DFT results

1. SrO in No. 164, (01$\bar{1}$4) surface plane: r2SCAN (remark: on (01−14), C next to Sr, H to O) final-state energy for CH$_{4}$ dissociation onto adjacent sites (r2SCAN) -0.13 eV
2. Ca$_{15}$Ge$_{7}$Si$_{2}$O$_{32}$ in No. 1: r2SCAN formation energy -2.8 eV/atom
3. Li$_{9}$MoN$_{5}$ in No. 82: r2SCAN theoretical band gap E$_{g}$ 2.5 eV
4. BaTa$_{2}$O$_{6}$ in No. 55: r2SCAN clamped-ion permittivity ε$_{∞}$ computed with the r2SCAN functional 4.51
5. CoAs$_{2}$O$_{4}$ in No. 135: r²SCAN+U V/N 14 Å³/atom
6. Ca3C16Br2 in R-3m: r²SCAN+rVV10 V/N 13 Å³/atom
7. CdZnPBr in No. 33: r²SCAN+rVV10 V/N 26 Å³/atom
8. Bi$_{2}$Cr$_{3}$O$_{12}$ in No. 15, (010) surface plane: r²SCAN+rVV10 semilocal ionization energy 7.78 eV, EA (semi-local DFT) 5.98 eV
9. Ti3AlN in Cmcm, (001) surface: r2SCAN specific surface energy 2.1 J/m²
10. NiCu$_{5}$Ge$_{2}$ in No. 123: r2SCAN formation energy 0.0 eV/atom
11. DyAuS2 in R-3m: HSE06 formation energy -1.5 eV/atom
12. Cu$_{24}$Al$_{7}$Sn in No. 44, (031) surface plane: r2SCAN specific surface energy 1.5 J/m²
13. NbGa$_{2}$Al in No. 139, (110) surface plane: r2SCAN workfunction 4.1 eV
14. AgCuGaAlS4 in I-4: r²SCAN+rVV10 compression modulus 82 GPa
15. LaNiSi$_{2}$ in No. 63: r2SCAN compression modulus 115 GPa
16. Tl$_{2}$WO$_{6}$ in No. 150: r2SCAN V/N 13 Å³/atom